Calculated properties

With r2SCAN+rVV10, we obtain for P-31m Ta2N(11-2-1) on Fd-3m ZrMo2(111), fit 3 a work of separation of 4.82 J/m², a shortest interatomic distance across the interface of 2.18 Å and a Φ(Ta₂N) − Φ(ZrMo₂) of -0.373 eV. Calculations on P63/mmc C(0001) on Pm-3m BaSnO3(100) with r2SCAN+rVV10 (remark: this method failed a lab check: work of separation) yield a work of separation of 0.448 J/m². Calculations on cubic magnesium selenide (100) deposited on orthorhombic distrontium silicide (010), fit 3 with r2SCAN+rVV10 yield a work of separation of 0.896 J/m², a shortest interatomic distance across the interface of 2.54 Å and an interface dipole potential step ΔV of 0.458 eV. Calculations on cubic niobium monoxide (100) deposited on hexagonal ruthenium(101̄0), fit 2 with r2SCAN+rVV10 yield a work of separation of 5.16 J/m², a shortest interatomic distance across the interface of 2.30 Å and a Φ(NbO) − Φ(Ru) of -1.46 eV. With r2SCAN+rVV10, we obtain for Immm Na2PtO2(001) on P21/m TiS3(001), fit 2 a work of separation of 0.580 J/m², a shortest interatomic distance across the interface of 2.91 Å and an interface dipole potential step ΔV of -2.20 eV. With r2SCAN+rVV10, we obtain for Fd-3m YIr2(110) on F-43m GaSb(110) (remark: this method failed a lab check: work of separation) a work of separation of 2.53 J/m². With r2SCAN+rVV10, we obtain for tetragonal copper indium diselenide (101) deposited on hexagonal ScAl₃C₃(0001) a work of separation of 1.69 J/m², a shortest interatomic distance across the interface of 2.06 Å and an interface dipole potential step ΔV of 2.32 eV. With r2SCAN+rVV10, we obtain for orthorhombic calcium titanate (010) deposited on β-In₂S₃(001) a work of separation of 1.11 J/m², a shortest interatomic distance across the interface of 2.20 Å and an interface dipole potential step ΔV of -2.47 eV. With r2SCAN+rVV10, we obtain for rhombohedral sodium nitrate (112̄0) deposited on rhombohedral sodium lutetium sulfide (101̄4) a work of separation of 0.572 J/m², a shortest interatomic distance across the interface of 2.35 Å and an interface dipole potential step ΔV of -0.632 eV. With r2SCAN+rVV10, we obtain for rhombohedral La₄Ti₃O₁₂(101̄4) deposited on hexagonal zinc oxide (112̄0) a work of separation of 1.51 J/m², a shortest interatomic distance across the interface of 1.97 Å and an interface dipole potential step ΔV of -1.35 eV. Calculations on R-3m BaTiF6(01-12) on Pbcn MgNb2O6(110), fit 2 with r2SCAN+rVV10 yield a work of separation of 0.745 J/m², a shortest interatomic distance across the interface of 2.09 Å and an interface dipole potential step ΔV of -0.441 eV. With r2SCAN+rVV10, we obtain for cubic calcium telluride (100) deposited on rock-salt magnesium oxide (100) a work of separation of 0.403 J/m², a shortest interatomic distance across the interface of 2.44 Å and an interface dipole potential step ΔV of 0.512 eV. Calculations on P-4m2 Si3Ge(110) [diamond structure (100)] on Fd-3m Si(110), fit 3 with r2SCAN+rVV10 yield a work of separation of 2.28 J/m², a shortest interatomic distance across the interface of 2.39 Å and an interface dipole potential step ΔV of -0.505 eV. With r2SCAN+rVV10, we obtain for R-3m Sb(0001) on Fm-3m NbN(100) a work of separation of 0.775 J/m², a shortest interatomic distance across the interface of 2.89 Å and a Φ(Sb) − Φ(NbN) of 1.17 eV. With r2SCAN+rVV10, we obtain for cubic lead telluride (100) deposited on orthorhombic germanium selenide (100) a work of separation of 0.429 J/m², a shortest interatomic distance across the interface of 3.25 Å and an interface dipole potential step ΔV of -0.297 eV. Calculations on cubic LaMg₂(110) deposited on tetragonal cadmium tin arsenide (110) with r2SCAN+rVV10 (remark: this method failed a lab check: work of separation) yield a work of separation of 2.21 J/m².